Computed values

Sr2CuGa (R3m) was studied in optB86b-vdW, where its density equals 3.98 g/cm³, its energy above competing phases equals 24 meV/atom and its states at Fermi level equals 0.82 per eV per atom.